Calculated properties

LuF3 (Pm-3m), neutral F interstitial, 32-atom cell | r2SCAN+D3(BJ) | M_tot per cell: 1 μB | largest atomic spin magnetic moment: 0.482 μB
S6TaZr2 (C2/m), atomically thin sheet, 1L | HSE06+D3(BJ) (remark: doubtful: it includes the strain energy of another functional's geometry) | formation energy per atom: -1.47 eV per atom
FeNiGe (P-62m) | mBEEF | net magnetic moment μ: 0.78 μB/atom
AgAl3Ni (P3m1), point defect V(Ag)[0], 45 atoms/cell | v2-sregTM | N(E) within ~0.4 eV of EF: 0.226 states/eV per atom
GeBi2Te4 (R-3m), Zr substituting for Bi, 1 in 8 | rev-vdW-DF2 (remark: doubtful: it includes the strain energy of another functional's geometry) | substitution energy E_sub: -1.02 eV
rhombohedral lanthanum aluminate (R-3c), point defect Na(La), substitution level 1/8 | TM | calculated largest gap near EF: 4.020 eV | calculated energy gap between occupied and unoccupied states: 0.000 eV; vs experimental value: undoped LaAlO3 (perovskite, R-3c): band gap 5.6 eV
CsLaTe2 (R-3m) | r2SCAN | electron band mass: 0.57 m₀
ytterbium(II) bromide (010) (Pnnm), thickness t = 13.5 Å | r2SCAN (remark: 4f levels left out) | VBM depth below vacuum: 7.71 eV
As3TeY4 (Pmmm), point defect I(Te), substitution level 1/4 | LDA (remark: doubtful: it includes the strain energy of another functional's geometry) | substitution energy E_sub: 0.66 eV
Rb2ZrCl2I4 (C2/m), (001) surface, 6.4 Å film | sX-LDA | calculated band gap: 2.60 eV
W2NiB2 (Immm), Al substituting for B, 1 in 14 | r2SCAN | lattice parameter a: 3.217 Å | b: 4.576 Å | unit-cell parameter c: 7.125 Å | mean distance between the dopant and the closest atom: 2.119 Å | change in average atomic volume: 2.503 %
AuBa2IO2 (11-20) (R-3m), thickness t = 6.5 Å | BEEF-vdW | surface formation energy: 0.45 J/m^2